First-principles data

rVV10 predicts that a neutral O vacancy (site 3 of 3) in Mg2CdSn3O6 (Cm) (48-atom cell, from the pure elements) has a ΔEf of 4.24 eV.
optPBE-vdW predicts that Ge on the Al site (Ge_Al) (next to 8 Al and 4 V) in VAl2 (Fddd) (1 out of 32) has a DOS within ~0.4 eV of EF of 0.675 states/eV per atom.
WC predicts that a TiVO4(110) slab (Pmma) (7.9 Å slab) (remark: doubtful: it includes the strain energy of another functional's geometry) has a specific surface energy of 1.09 J m-2.
r2SCAN gives Nb6RuIn (Pm-3) a DOS within ~0.4 eV of EF of 0.730 states/eV per atom.
GW (G0W0 from r²SCAN) gives Ba4As2ClI (P2/m) a computed largest spacing between adjacent energy levels near the Fermi level of 1.937 eV and a computed energy of the lowest unoccupied state relative to the highest occupied state of 1.937 eV.
MS0 predicts that CoAl2TeO8 (Cmmm) (remark: doubtful) has a computed largest spacing between adjacent energy levels near the Fermi level of 0.569 eV.
PBEsol predicts that Co8C3N (C2/m) has a ΔEf of -0.02 eV per atom.
AM05 predicts that neutral interstitial H (H_i) in cadmium monoxide (CdO) (P6_3mc) (cell size N_atoms = 32) has a computed energy of the lowest unoccupied state relative to the highest occupied state of 0.000 eV.
optB86b-vdW predicts that the (100) surface plane of rubidium monouranate (Rb2UO4) (I4/mmm) (10.8 Å slab) has an ionization energy of 3.43 eV.
HSE06 gives Cl on the Te site (Cl_Te) (site 2 of 2) in La4AsTe3 (Cmmm) (1 out of 12) a DOS within ~0.4 eV of EF of 0.425 states/eV per atom.
PBEsol+DMFT gives a Co2Pd2Ni3(100) slab (Imm2) (3.9 Å slab) a computed electronic band gap of 0.00 eV.
PBEsol+DMFT predicts that FePt2Zn (P4/mmm) has a largest paramagnetic-state d-shell local moment at long times of 2.698 μB and a largest instantaneous d-electron local moment of 2.883 μB.
r2SCAN predicts that As substituting for Ge in TaW4Ge2Si8 (I4/mmm) (12.5% As) has a DOS within ~0.4 eV of EF of 0.173 states/eV per atom.
r2SCAN gives Mg3CdB8 (P6/mmm) a DOS within ~0.4 eV of EF of 0.200 states/eV per atom and a ΔE_mix vs. P6/mmm MgB2 and P6/mmm CdB2 of 11.99 meV/atom.
r2SCAN gives Li on the Nb site (Li_Nb) in A15 Nb3Rh (1 out of 24) a ΔE_sub of 1.36 eV.
AM05 predicts that a HgGa4As4S(11-20) slab (R3m) (4.0 Å slab) (remark: doubtful: the cells may differ in a second way, such as a distortion that only some of them made, so their differences needn't come from the stated change) has an electron affinity (EA) of 3.55 eV.
BEEF-vdW gives In6BiSb2Se3 (C2/m) (remark: doubtful: the cell and its end members may not have kept one structure) a ΔE_mix vs. P4/mmm In2SbSe and P4/mmm In2BiSe of 0.403 meV/atom.
HSE06 gives NaAgZnSnS4 (I-4) a CBM effective mass of 0.24 m_e.
SevenNet-l3i5 (machine-learned potential) gives the (100) surface of Sr2CaZn9 (C2/m) (13.5 Å film) a specific surface energy of 0.40 J m-2.
r2SCAN gives a CsTlCu2Cl4(010) slab (I222) (7.9 Å slab) a specific surface energy of 0.11 J m-2.
r2SCAN predicts that a TiTa(100) slab (Cmmm) (9.3 Å slab) has an avg. NN distance rNN of 2.707 Å, a slab thickness d between the centres of the outermost atoms of 6.944 Å and a minimum nearest-neighbour distance of 2.683 Å.
vdW-DF2 gives La3PSe2 (P-3m1) a DOS within ~0.4 eV of EF of 0.714 states/eV per atom.
HSE06 gives the (001) surface of KGaSe2 (C2/c) (16.1 Å film) an avg. NN distance rNN of 2.616 Å, a slab thickness d between the centres of the outermost atoms of 14.77 Å and a minimum nearest-neighbour distance of 2.244 Å.
BEEF-vdW predicts that a Cs4RuO4(010) slab (C2/m) (13.2 Å slab) has an ionization energy of 2.89 eV.